Simulation summary

wurtzite AlN, (Zr<sub>Al</sub>–V<sub>N</sub>) defect complex, charge +1, spin 1/2, about Cs symmetry, nucleus: Al with 3 N at 1.86 to 1.90 Å, 2.91 Å from the atom with the most spin
functional: HSE06
remark: the isotropic part lacks core polarization
isotropic ²⁷Al hyperfine coupling a: 107 MHz
axial ²⁷Al hyperfine coupling b (A∥ = a + 2b): 14.2 MHz

alpha-Al<sub>2</sub>O<sub>3</sub>, (Zr<sub>Al</sub>–H<sub>i</sub>) defect complex, charge -1, spin 1/2, about C1 symmetry, nucleus: Al with 6 O at 1.85 to 2.01 Å, 3.44 Å from the atom with the most spin
functional: HSE06
remark: the isotropic part lacks core polarization
isotropic ²⁷Al hyperfine coupling a: 16.1 MHz
axial ²⁷Al hyperfine coupling b (A∥ = a + 2b): 0.90 MHz